calcite-type InBO3 [R-3c], N on O's site by the study of a defect in HSE06 (on r²SCAN's structures) → defect acceptor charge transition level (CTL) relative to EV from the HSE06 hybrid functional 2.81 eV, depth of the deepest CTL from the closest band edge (HSE06 hybrid functional) 1.89 eV